RhVO4 in P2/c by r2SCAN => volume 10.2 A^3/atom
YCo5 in #164 by r2SCAN (remark: the magnetic order is undecided) => largest local moment 2.00 μ_B, magnetization 0.00 T, absolute DOS spin polarization at EF 0.0 %, min(E_non-FM) − EFM -1 meV per magnetic atom [lab value: YCo5 (CaCu5 type, P6/mmm): ordered moment 1.77 μB (for Co, 2c site, neutron diffraction); YCo5 (P6/mmm): saturation magnetisation 1.07 T]
Li2NiFeO4 in C2/c by r2SCAN+U => volume 8.8 A^3/atom
Ag3CoF6 in C2/m by r2SCAN+U => largest local moment 3.08 μ_B, magnetization 0.00 T, min(E_non-FM) − EFM -5 meV per magnetic atom
BaFeH8 in #119 by HSE06 => calculated energy band gap 4.21 eV
ErCo4B4 in #137 by PBE => volume 9.6 A^3/atom
Cs2ZnMnF6 in #123 by r2SCAN => bulk modulus B0 73 GPa
CaMn2B6 in #71 by PBE => calculated energy band gap 0.00 eV
ZrCl3 in #59, element: Zr by r2SCAN+U+V => mean r2SCAN linear-response U 3.18 eV, metal–ligand ⟨V⟩ (LR, r2SCAN) 0.48 eV
tetragonal CsN3 in #140 by r2SCAN => volumetric mass density 3.33 g/cm³, formation energy ΔEcp relative to the most competing phases -12 meV/atom [lab value: density 3.5 g/cm³ (approximate)]
AlHSe in #156 by r2SCAN+rVV10 => volumetric mass density 2.80 g/cm³, formation energy ΔEcp relative to the most competing phases 52 meV/atom, cohesion energy 3.46 eV/atom
BaMnRuH6 in #43 by a study of an altermagnet's splitting in HSE06 (with r2SCAN's k-mesh correction) => mean altermagnetic spin-splitting energy calculated with the HSE06 hybrid functional 0.060 eV
CsNaPbTe2 in #119 by r2SCAN => calculated energy band gap 0.74 eV
Rb2K2O(O2) in #12 by derived from G0W0 from HSE06 => Eg(G0W0) − Eg(HSE06) 1.11 eV
Co2(OH)F3 in #164 by r2SCAN+rVV10 => volumetric mass density 4.54 g/cm³, formation energy ΔEcp relative to the most competing phases 2 meV/atom, cohesion energy 4.40 eV/atom
CdSeO3 in P21/c by r2SCAN => volumetric mass density 5.03 g/cm³, formation energy ΔEcp relative to the most competing phases -54 meV/atom, cohesion energy 3.54 eV/atom
W2IrB2 in #58 by r2SCAN => volumetric mass density 17.18 g/cm³, formation energy ΔEcp relative to the most competing phases 55 meV/atom, cohesion energy 7.41 eV/atom, DOS at EF 0.39 per eV per atom
NaPrPtSn in #216 by r2SCAN => volumetric mass density 9.20 g/cm³, formation energy ΔEcp relative to the most competing phases 83 meV/atom
LiPt2 in Fd-3m by LDA => net magnetization 0.00 μB per atom
NaSbO3 in #63 by r2SCAN => formation energy -1.74 eV/atom
Hf2Ti3S2 in C2/c by r2SCAN => volume 16.4 A^3/atom
CsPb2RhO6 in #162 by r2SCAN+rVV10 => bulk modulus B0 53 GPa
CsRbTe3 in #36 by r2SCAN+rVV10 => formation energy -0.89 eV/atom
TaSeS in #186 by r2SCAN+rVV10 (remark: the magnetic order is undecided) => absolute DOS spin polarization at EF 46 %
rock salt VC by r2SCAN => formation energy -0.53 eV/atom [lab value: formation enthalpy -101.78 kJ/mol, or -0.52746 eV/atom (298 K)]
CsCoF4 in #123 by PBE => volumetric mass density 4.28 g/cm³, formation energy ΔEcp relative to the most competing phases 23 meV/atom, cohesion energy 3.91 eV/atom
Mg4TeSe3 in P-6m2 by r2SCAN+rVV10 => net magnetization 0.00 μB per atom
CaO6 in Fddd by r2SCAN => volume 11.9 A^3/atom
orthorhombic CrVO4 in #63 by r2SCAN+U => net magnetization 0.00 μB per atom
LiScBeP2 in P3m1 by r2SCAN => formation energy -0.98 eV/atom
Ga2AlTe3 in #8 by r2SCAN+rVV10 => volume 30.9 A^3/atom
Mg4Mn2HfO8 in #139 by r2SCAN+U => formation energy -2.81 eV/atom